Computed values

crystal  case  functional  remark  result
corundum (aluminum oxide)  nitrogen–copper defect pair (N(O)–Cu(i)), charge -1, spin 1/2, about C1 symmetry, nucleus: Cu with 1 N at 1.93 Å, 3 O at 2.01 to 2.29 Å and 2 Al at 2.12 to 2.25 Å, part of the defect, 2.12 Å from the atom with the most spin  hybrid DFT (HSE06)  not checked against measurements; this charge is never the stable one  ⁶³Cu quadrupole coupling constant CQ 55.1 MHz; asymmetry parameter of the electric-field-gradient (EFG) tensor 0.37
3C-gallium phosphide  copper atom occupying a gallium lattice site (Cu(Ga)), charge -1, spin 1/2, about C1 symmetry, nucleus: Cu with 4 P at 2.29 to 2.30 Å, part of the defect and with the most spin  r2SCAN on HSE06 geometries  not checked against measurements; rough, as it's sensitive to the k-mesh  ⁶³Cu quadrupole coupling constant CQ -47.4 MHz